DFT results

trigonal VMo<sub>2</sub>TaSe<sub>8</sub> (P3m1), on the lattice of VMo2TaS8 by HSE06 hybrid DFT => density of states within about 0.4 eV of the Fermi level 0.151 states/eV per atom, spin polarisation near the Fermi level 0.52 %, largest spin moment on one atom 1.191 μB
monoclinic CrTa<sub>4</sub>NbC<sub>6</sub> (P2/m) by HSE06 hybrid DFT => density of states within about 0.4 eV of the Fermi level 0.231 states/eV per atom, spin polarisation near the Fermi level -5.11 %, largest spin moment on one atom 2.565 μB
monoclinic Ca<sub>2</sub>FeRu<sub>3</sub>Si<sub>2</sub>P<sub>2</sub> (Cm) by mBEEF => density of states within about 0.4 eV of the Fermi level 0.481 states/eV per atom
orthorhombic TiRuAl (Amm2), +3% uniaxial strain along [001] by DFT (PBEsol) => density of states within about 0.4 eV of the Fermi level 0.993 states/eV per atom, energy relative to the unstrained cell 7.475 meV/atom, uniaxial stress, positive in tension 5.465 GPa
monoclinic Cu<sub>5</sub>Au<sub>5</sub>Sn<sub>2</sub> (P2), at 5 GPa by HSEsol => density of states within about 0.4 eV of the Fermi level 0.223 states/eV per atom
BaEu2Cu6Al3 (C2/m), +3.6% biaxial strain in the (010) plane, other dimensions held by HSE12s => density of states within about 0.4 eV of the Fermi level 0.430 states/eV per atom, spin polarisation near the Fermi level -5.93 %, largest spin moment on one atom 7.017 μB
orthorhombic Fe<sub>2</sub>Ni<sub>5</sub>Pd<sub>5</sub> (Pmmm), Pmmm order with 33% unlike pairs by DFT (PBEsol) => density of states within about 0.4 eV of the Fermi level 1.037 states/eV per atom, spin polarisation near the Fermi level -48.78 %, largest spin moment on one atom 3.208 μB, energy relative to the Pmmm order with 67% unlike pairs 3.847 meV/atom
cubic Ta<sub>3</sub>TiMn<sub>8</sub>In<sub>4</sub> (Pm-3m) by PBEsol+SOC (remark: doubtful) => density of states within about 0.4 eV of the Fermi level 0.874 states/eV per atom, largest spin moment on one atom 1.362 μB, largest orbital moment on one atom, in size 0.047 μB
FeCo2Ni9 (P4/mmm), at 2 GPa by r2SCAN meta-GGA => density of states within about 0.4 eV of the Fermi level 0.949 states/eV per atom, spin polarisation near the Fermi level -70.90 %, largest spin moment on one atom 3.179 μB, orbital moment of the most magnetic element 0.052 μB
rhombohedral Y<sub>5</sub>Ti<sub>3</sub>N<sub>8</sub> (R-3m) by DFT-LDA => density of states within about 0.4 eV of the Fermi level 0.279 states/eV per atom
trigonal Sn<sub>4</sub>S<sub>5</sub>Te<sub>3</sub> (P3m1), -1% uniaxial strain along [1-100] by r2SCAN+D3(BJ) => density of states within about 0.4 eV of the Fermi level 0.247 states/eV per atom, energy relative to the unstrained cell 0.484 meV/atom, uniaxial stress, positive in tension -0.645 GPa
SnPbSi4CGe5 (R3), +1.6% biaxial strain in the (0001) plane by r2SCAN meta-GGA => density of states within about 0.4 eV of the Fermi level 0.122 states/eV per atom, energy relative to the unstrained cell 5.305 meV/atom, mean in-plane stress, positive in tension 2.584 GPa
orthorhombic IrCo<sub>3</sub>Ni (Imm2) by DFT (PBEsol) => density of states within about 0.4 eV of the Fermi level 1.323 states/eV per atom, largest spin moment on one atom 1.617 μB
tetragonal TaCoNiGa (P4/nmm) by HSE12s => density of states within about 0.4 eV of the Fermi level 0.282 states/eV per atom, spin polarisation near the Fermi level -21.51 %, largest spin moment on one atom 1.816 μB
monoclinic La<sub>4</sub>Y<sub>2</sub>Ge<sub>3</sub>Se<sub>3</sub> (C2/m) by HSE06 hybrid DFT => density of states within about 0.4 eV of the Fermi level 0.217 states/eV per atom
tetragonal SrFeAlSe<sub>4</sub> (P4/nbm) by DFT (PBEsol) => density of states within about 0.4 eV of the Fermi level 0.433 states/eV per atom, spin polarisation near the Fermi level -9.68 %, largest spin moment on one atom 3.453 μB, magnetocrystalline anisotropy (positive for an easy axis) -0.173 meV/atom, magnetocrystalline anisotropy per volume (positive for an easy axis) -1.084 MJ/m³, orbital moment of the most magnetic element 0.069 μB